Calculated properties

Formula & Case & Functional & Remark & Quadrupole coupling C_Q of ¹⁷O [MHz] \\
\hline
low-density amorphous InGaZnO4 (4.75 g/cm³) & O atom (bonded to 2 In and 1 Zn at 1.89 to 2.07 Å), melt-quench model no. 7, without defects & r2SCAN with semicore states & such values missed their lab check; a learned potential made the glass & 5.26 \\